Simulation summary

According to HSE06 on r2SCAN geometries, an In atom (bonded to 5 O; 3.12 Å from the defect) at interstitial H (charge -1; as a hydroxyl; nearest metals Zn at 2.5 Å, Ga at 2.8 Å, In at 2.8 Å, In at 3.0 Å and In at 3.0 Å) in In-Ga-Zn oxide (amorphous, 2:1:1 metal atomic ratio) (remark: such values missed their lab check, which had only other elements; a learned potential made the glass; it may ionize in a larger cell; metals trap two of the electrons, and in HSE06 such forms are almost never as stable as charge +1; the sign means little, as η is near 1) has a ¹¹⁵In quadrupole coupling C_Q (eQV_zz/h) of -158 MHz.
At the r2SCAN+rVV10 level, the etch step Br2(g) → Br (on 1 Hf and 1 O) + Br (on 2 Hf) (Br2 breaking its Br-Br bond) on clean m-HfO2(001) (1.06 nm² cell) (remark: not checked against measurements; a higher saddle may lie on the way; the saddle covers only a later part of the step; the surface is metastable, as it has a lower form) shows a barrier height measured from the adsorbed state of 0.53 eV and a saddle-point energy relative to the separated reactants of -1.12 eV.
According to PBE0-D3(BJ)//ωB97X-D3(BJ), the gas-phase dissociative electron attachment e⁻ + SnH(OMe)3 → Sn(OMe)3⁻ + H (remark: not checked against measurements) has a thermodynamic threshold energy at 0 K of -0.15 eV.
According to HSE06 on r2SCAN+rVV10 geometries, Gd-substituted polar orthorhombic Hf0.5Zr0.5O2 with Gd on 6.25% of cation sites and 1.56% of the O sites vacant to compensate it ((001) film at +3% biaxial strain, one quasi-random Hf15Zr15Gd2O63 cell, uniform polarization reversal with oxygen crossing the cation planes, through Pbcm) (remark: not checked against measurements) has a ferroelectric switching barrier of 196.2 meV per formula unit.